With ωB97X-D3(BJ), we obtain for gaseous SiCpMe⁺ (doublet, cation of: (cyclopentadienyl)(methyl)silicon) an energy of zero-point vibrations of 3.308 eV.
With ωB97X-D3(BJ), we obtain for gaseous InH2(NEtMe)⁻ (doublet, anion of: (ethylmethylamido)dihydridoindium) an energy of zero-point vibrations of 3.257 eV.
With ωB97X-D3(BJ), we obtain for gaseous ZrH(NHMe)3⁻ (doublet, anion of: hydridotris(methylamido)zirconium) (remark: the ion is at best metastable) an energy of zero-point vibrations of 4.397 eV.
With ωB97X-D3(BJ), we obtain for gaseous MoO2⁺ (doublet, cation of: molybdenum dioxide) an energy of zero-point vibrations of 0.159 eV.
Calculations on gaseous SeO2Br2⁺ (doublet, cation of: dibromodioxoselenium) with ωB97X-D3(BJ) (remark: the ion is at best metastable) yield an energy of zero-point vibrations of 0.210 eV, a min. harmonic vib. freq. of 97 cm^-1 and a highest harmonic vibrational frequency of 1090 cm^-1.
Calculations on gaseous MgEt2 (name: diethylmagnesium) with ωB97X-D3(BJ) yield an energy of zero-point vibrations of 3.476 eV.
Calculations on gaseous POBr3⁻ (doublet, anion of: tribromooxophosphorus) with ωB97X-D3(BJ) yield an energy of zero-point vibrations of 0.173 eV, a min. harmonic vib. freq. of 4 cm^-1 and a highest harmonic vibrational frequency of 1283 cm^-1.
Calculations on gaseous GeH2I⁻ (singlet, anion of: iodogermyl radical) with ωB97X-D3(BJ) yield an energy of zero-point vibrations of 0.373 eV.
Calculations on gaseous SbMe2(iPr)⁺ (doublet, cation of: isopropyldimethylantimony) with ωB97X-D3(BJ) yield an energy of zero-point vibrations of 4.553 eV.
Calculations on gaseous SiH(NHtBu)⁻ (doublet, anion of: (tert-butylamido)hydridosilicon) with ωB97X-D3(BJ) (remark: more diffuse functions might bind the anion more; the ion is at best metastable) yield an energy of zero-point vibrations of 3.933 eV.
With ωB97X-D3(BJ), we obtain for gaseous ScI2(OH)⁻ (doublet, anion of: hydroxodiiodoscandium) an energy of zero-point vibrations of 0.351 eV, a min. harmonic vib. freq. of 42 cm^-1 and a highest harmonic vibrational frequency of 4036 cm^-1.
With ωB97X-D3(BJ), we obtain for gaseous Y(EtCp)3 (name: tris(ethylcyclopentadienyl)yttrium) an energy of zero-point vibrations of 11.560 eV.
Calculations on gaseous GeF4(PMe3) (name: tetrafluoro(trimethylphosphine)germanium) with ωB97X-D3(BJ) yield an energy of zero-point vibrations of 3.407 eV.
With ωB97X-D3(BJ), we obtain for gaseous FeCpCl(CO)⁻ (quartet, anion of: carbonylchloro(cyclopentadienyl)iron) (remark: a ground state's spin is unsure) an energy of zero-point vibrations of 2.478 eV.
With ωB97X-D3(BJ), we obtain for gaseous Al2Cl6⁻ (doublet, rearranged, anion of: aluminium trichloride dimer) an energy of zero-point vibrations of 0.267 eV, a min. harmonic vib. freq. of 18 cm^-1 and a highest harmonic vibrational frequency of 553 cm^-1.
With ωB97X-D3(BJ), we obtain for gaseous Mo(tBu)F5⁺ (doublet, in loosely held pieces, cation of: (tert-butyl)pentafluoromolybdenum) an energy of zero-point vibrations of 3.560 eV.
Calculations on gaseous MoOClI (name: chloroiodooxomolybdenum) with ωB97X-D3(BJ) yield an energy of zero-point vibrations of 0.134 eV.
Calculations on gaseous Al(NEtMe)3⁺ (doublet, cation of: tris(ethylmethylamido)aluminium) with ωB97X-D3(BJ) yield an energy of zero-point vibrations of 9.096 eV.
Calculations on gaseous Mo(CO)4(SMe2) (name: tetracarbonyl(dimethyl sulfide)molybdenum) with ωB97X-D3(BJ) yield an energy of zero-point vibrations of 3.049 eV.
With ωB97X-D3(BJ), we obtain for gaseous SbO(OH)2 (name: dihydroxooxoantimony) an energy of zero-point vibrations of 0.770 eV, a min. harmonic vib. freq. of 138 cm^-1 and a highest harmonic vibrational frequency of 3873 cm^-1.
Calculations on gaseous InCpMe2⁺ (doublet, cation of: (cyclopentadienyl)dimethylindium) with ωB97X-D3(BJ) yield an energy of zero-point vibrations of 4.196 eV.
Calculations on gaseous FeCp2⁺ (doublet, cation of: bis(cyclopentadienyl)iron) with ωB97X-D3(BJ) yield an energy of zero-point vibrations of 4.682 eV.
Calculations on gaseous AlMe(nBu)⁻ (singlet, anion of: butyl(methyl)aluminium) with ωB97X-D3(BJ) yield an energy of zero-point vibrations of 4.214 eV.
Calculations on gaseous LuF (name: lutetium monofluoride) with ωB97X-D3(BJ) yield an energy of zero-point vibrations of 0.038 eV and a vibrational wavenumber in the harmonic approximation of 607 cm^-1.